First-principles data

1. titanium molybdenum tantalum carbide TiMoTaC3 (#5): MS-PBEl N(E) within ~0.4 eV of E_F 0.379 states/eV per atom
2. titanium niobium nitride Ti3Nb4N7 (#166), at 6 GPa: DFT (PBEsol) N(E) within ~0.4 eV of E_F 0.429 states/eV per atom